Computed values

PBEsol on HSE06 geometries predicts that a Sc–Li defect pair (Sc_{Al}–Li_{Al}) in w-AlN (charge 0, spin 1, about Cs symmetry, nucleus: Al with 4 N at 1.87 to 1.89 Å, 1.89 Å from the atom with the most spin, mean of 2 alike) has an e²qQ/h of ²⁷Al of 2.91 MHz and a site spin magnetisation (Voronoi-cell integration) of 0.001 electrons.
DD-PBE0 on HSE06 geometries predicts that a H–N defect pair (Hᵢ–N_{O}) in theta-Al₂O₃ (charge -1, spin 1/2, on the O site with 3 Al at a mean 1.83 Å, about Cs symmetry, nucleus: Al with 6 O at 1.78 to 2.03 Å, 4.69 Å from the atom with the most spin) (remark: this charge is never the stable one) has an e²qQ/h of ²⁷Al of -8.92 MHz and a site spin magnetisation (Voronoi-cell integration) of 0.013 electrons.